Formula; Case; Method; Remark; Result
TiSi₂(001) (Strukturbericht C54, clean surface); "surface Ti atom (bonded to H and 7 Si, and to Si of the adsorbate; level with the adsorbate-free surface's top heavy atom) beside intact adsorbed SiH2(NHtBu)2, adsorbate coverage of 0.64 per nm²"; RPBE ΔSCF on r²SCAN+rVV10 geometries; "its lab check passed, but had no case like this; the thin slab distorts; the surface is metastable, as it has a lower form; at best metastable, as a reacted form is lower"; titanium 2p3/2 core-electron binding energy shift (ΔCEBE) from the same level in the substrate 0.45 eV
amorphous oxide of In and Ga in the atomic ratio 1:5; "O atom (bonded to 3 Ga; 3.01 Å from the defect) at an O vacancy holding one H (charge +1; as H on metal; the missing O was bonded to 3 Ga; nearest metals Ga at 1.9 Å, Ga at 2.1 Å, Ga at 2.4 Å, Ga at 3.4 Å and Ga at 3.6 Å)"; HSE06 on r²SCAN geometries; "such values missed their lab check; a learned potential made the glass; includes a lasting rearrangement of the glass"; ¹⁷O quadrupolar coupling constant C_Q 3.20 MHz